Task: estimate the HISS result for one extra H2O molecule (intact or dissociated into two OH groups) in amorphous In-Ga-Zn-O (In:Ga:Zn = 1:1:4) (at a site beside a void where it rests at charge 0 as two hydroxyls, with O bonded to Zn at 2.06 Å, Zn at 2.07 Å, Zn at 2.14 Å, and O bonded to Ga at 2.02 Å, Zn at 2.03 Å, Zn at 2.24 Å) (remark: a learned potential made the glass; not checked against measurements, and a related check on crystals missed; one site in one model).
Answer: dissociation energy ΔE_diss (intact molecule → two hydroxyls) -0.68 eV

Task: estimate the HSE06 (relaxed in HSE06) result for one extra H2O molecule (intact or dissociated into two OH groups) in amorphous In-Ga-Zn-O (In:Ga:Zn = 4:2:3) (at a site beside a void where it rests at charge 0 as two hydroxyls, with O bonded to In at 2.19 Å, In at 2.19 Å, Ga at 2.29 Å, and O bonded to In at 2.13 Å, In at 2.16 Å) (remark: a learned potential made the glass; not checked against measurements, and a related check on crystals missed; one site in one model).
Answer: dissociation energy ΔE_diss (intact molecule → two hydroxyls) -0.22 eV

Q: What does HSE06 (relaxed in HSE06) give for one extra H2O molecule (intact or dissociated into two OH groups) in amorphous In-Ga-Zn-O (In:Ga:Zn = 3:1:2) (at a site beside a void where it rests at charge 0 as two hydroxyls, with O bonded to Zn at 1.97 Å, Zn at 2.04 Å, In at 2.34 Å, and O bonded to Zn at 1.95 Å, Zn at 2.16 Å, In at 2.28 Å) (remark: a learned potential made the glass; not checked against measurements, and a related check on crystals missed; one site in one model; includes a lasting rearrangement of the glass)?
A: The dissociation energy ΔE_diss (intact molecule → two hydroxyls) is -0.11 eV.

Task: estimate the DD-PBE0 result for one added water molecule (whole or as two hydroxyls) in amorphous In-Ga oxide (In:Ga = 3:1) (at a site beside a void where it rests at charge 0 as two hydroxyls, with O bonded to In at 2.15 Å, In at 2.24 Å, In at 2.39 Å, and O bonded to In at 2.24 Å, In at 2.27 Å) (remark: a learned potential made the glass; not checked against measurements, and a related check on crystals missed; one site in one model).
Answer: dissociation energy ΔE_diss (intact molecule → two hydroxyls) -0.29 eV